Task: estimate the r2SCAN result for migration of the phosphorus interstitial in wurtzite GaN [P6$_{3}$mc] (path: the lowest for long-range travel within one plane, charge +3) (remark: a rival form or path lies close; it may have changed its form; not checked against measurements).
Answer: migration barrier at a hydrostatic volume change of +1.5% 1.031 eV, migration barrier at -2% biaxial strain in the (001) plane 1.626 eV, migration barrier at -1% strain under uniaxial stress along [100] in the most favourable orientation 1.117 eV and migration barrier at +1% strain under uniaxial stress along [100] in the most favourable orientation 0.947 eV

Task: estimate the r2SCAN result for Al migration by the interstitial mechanism in HfO2 [Pca21] (path: the lowest for long-range travel along one line, charge +1) (remark: a rival form or path lies close; it may have changed its form; not checked against measurements).
Answer: migration barrier at a hydrostatic volume change of +1.5% 2.030 eV and migration barrier at +1% strain under uniaxial stress along [100] 2.023 eV